DFT results

r²SCAN+rVV10 gives an unsupported (101) nanosheet comprising 5 cationic layers of t-Hf0.5Zr0.5O2 (P42/nmc) (orientation referred to a 3.6 Å × 3.6 Å × 5.2 Å cell, cation planes alternately Hf and Zr, 1 surface O per 45 Å² on each face replaced with 2 Cl apiece) (remark: not checked against measurements) a spacing between cation layers 1 and 2 (counted from the surface, mean of both faces) of 2.950 Å and a spacing between cation layers 2 and 3 (counted from the surface, mean of both faces) of 2.946 Å. r²SCAN+rVV10 gives an unsupported (110) nanosheet comprising 6 cationic layers of t-ZrO2 (P42/nmc) (3.6 × 3.6 × 5.2 Å cell setting, surface peroxide formed by adding 2 O per face per 26 Å² cell) (remark: not checked against measurements) a spacing between cation layers 1 and 2 (counted from the surface, mean of both faces) of 2.527 Å, a spacing between cation layers 2 and 3 (counted from the surface, mean of both faces) of 2.543 Å and a spacing between cation layers 3 and 4 (counted from the surface, mean of both faces) of 2.543 Å.